Task: estimate the r²SCAN+rVV10 result for a vacuum-separated ZrO2 (111) slab containing 6 cation planes and constructed from the non-centrosymmetric orthorhombic structure (space group Pca2_1) (polar axis c, with 1 × (OH⁻ added on the positive face and H⁺ added on the negative face), doped with 1 Al for Zr and 1 interstitial H per 46 Å² cell, dopants in the middle layers) (remark: not checked against measurements).
Answer: dopant solution energy (sources: corundum and H2O, sink: monoclinic ZrO2) 0.973 eV per Al